Task: estimate the PBEsol at r2SCAN's lattice result for the bismuth–silicon complex (Bi_Si–Si_i) in diamond cubic silicon (space group Fd-3m, no. 227) (charge 0, Cs symmetry, atom: the defect's Si, with 4 Si and 1 Bi as neighbours) (remark: further local modes may be missing).
Answer: Einstein wavenumber ν̃_E in the stiffest direction with the remaining atoms held fixed (supercell of 64 sites, one k-point) 353 1/cm

Q: What does r2SCAN give for interstitial carbon in β-silicon nitride (charge 0, Cs symmetry, atom: the defect's C, with 1 N and 3 Si as neighbours)?
A: The Einstein frequency along the stiffest axis (all other atoms fixed) is 857 1/cm, the middle principal Einstein frequency of the atom with the rest of the lattice held fixed is 788 1/cm and the lowest vibrational wavenumber from the single-atom partial Hessian (all other atoms frozen) is 788 1/cm.

Q: What does r2SCAN give for C on O's site next to W on In's site in bixbyite In2O3 (space group Ia-3) (charge +3, C1 symmetry, atom: the defect's C, with 1 O, 1 W and 2 In as neighbours)?
A: The Einstein frequency along the stiffest axis (all other atoms fixed) is 854 1/cm, the middle principal Einstein frequency of the atom with the rest of the lattice held fixed is 539 1/cm and the lowest vibrational wavenumber from the single-atom partial Hessian (all other atoms frozen) is 398 1/cm.

Task: estimate the r2SCAN result for the carbon–sulfur complex (C_P–S_P) in zinc-blende indium phosphide (space group F-43m, no. 216) (charge 0, Cs symmetry, atom: the defect's C, with 4 In as neighbours).
Answer: Einstein frequency along the stiffest axis (all other atoms fixed) 533 1/cm, middle principal Einstein frequency of the atom with the rest of the lattice held fixed 519 1/cm and lowest vibrational wavenumber from the single-atom partial Hessian (all other atoms frozen) 496 1/cm

Q: What does r2SCAN give for the chlorine–phosphorus complex (Cl_C–P_C) in 4H-silicon carbide (space group P63mc, no. 186) (4H polytype, charge -1, C1 symmetry, atom: the defect's P, with 4 Si as neighbours)?
A: The Einstein frequency along the stiffest axis (all other atoms fixed) is 527 1/cm, the middle principal Einstein frequency of the atom with the rest of the lattice held fixed is 500 1/cm and the lowest vibrational wavenumber from the single-atom partial Hessian (all other atoms frozen) is 424 1/cm.

Task: estimate the r2SCAN result for N on O's site next to interstitial H in HfO2 (space group Pca21) (charge -2, at a 4-fold site of O, C1 symmetry, atom: the defect's N, with 4 Hf, 1 H and 1 O as neighbours).
Answer: Einstein frequency along the stiffest axis (all other atoms fixed) 680 1/cm, middle principal Einstein frequency of the atom with the rest of the lattice held fixed 621 1/cm and lowest vibrational wavenumber from the single-atom partial Hessian (all other atoms frozen) 564 1/cm

Q: What does r2SCAN give for the fluorine–silicon complex (F_O–Si_Hf) in hafnium silicate (HfSiO4) (space group I41/amd, no. 141) (charge -1, C1 symmetry, atom: the defect's F, with 1 Si and 1 Hf as neighbours)?
A: The Einstein frequency along the stiffest axis (all other atoms fixed) is 684 1/cm, the middle principal Einstein frequency of the atom with the rest of the lattice held fixed is 311 1/cm and the lowest vibrational wavenumber from the single-atom partial Hessian (all other atoms frozen) is 209 1/cm.

Task: estimate the r2SCAN result for Al on Ga's site next to a vacancy of O in InGaZnO4 (space group P2/m) (Ga and Zn ordered in rows, charge +2, C1 symmetry, atom: the defect's Al, with 4 O as neighbours) (remark: the structure may be metastable in r2SCAN).
Answer: Einstein frequency along the stiffest axis (all other atoms fixed) 567 1/cm, middle principal Einstein frequency of the atom with the rest of the lattice held fixed 548 1/cm and lowest vibrational wavenumber from the single-atom partial Hessian (all other atoms frozen) 471 1/cm

Task: estimate the r2SCAN result for C on O's site next to Sn on Ga's site in beta-Ga2O3 (space group C2/m) (charge -1, at a 4-fold site of O and a 6-fold site of Ga, C1 symmetry, atom: the defect's C, with 3 Ga and 1 Sn as neighbours).
Answer: Einstein frequency along the stiffest axis (all other atoms fixed) 881 1/cm, middle principal Einstein frequency of the atom with the rest of the lattice held fixed 722 1/cm and lowest vibrational wavenumber from the single-atom partial Hessian (all other atoms frozen) 679 1/cm

Q: What does RPBE at r2SCAN's lattice give for the phosphorus–tin complex (P_Si–Sn_Si) in alpha-quartz silica (space group P3221, no. 154) (charge +1, C1 symmetry, atom: the defect's P, with 4 O as neighbours)?
A: The Einstein frequency along the stiffest axis (all other atoms fixed) is 746 1/cm.

Q: What does PBEsol at r2SCAN's lattice give for O on N's site in Si2N2O (space group Cmc21) (charge -1, C1 symmetry, atom: the defect's O, with 2 Si as neighbours)?
A: The Einstein frequency along the stiffest axis (all other atoms fixed) is 925 1/cm.

Task: estimate the r2SCAN result for C on O's site next to C on O's site in monoclinic ZrO2 (space group P21/c) (charge -2, at a 4-fold site of O and a 3-fold site of O, C1 symmetry, atom: the other of the defect's two C, with 1 C, 4 Zr and 1 O as neighbours).
Answer: Einstein frequency along the stiffest axis (all other atoms fixed) 814 1/cm, middle principal Einstein frequency of the atom with the rest of the lattice held fixed 721 1/cm and lowest vibrational wavenumber from the single-atom partial Hessian (all other atoms frozen) 417 1/cm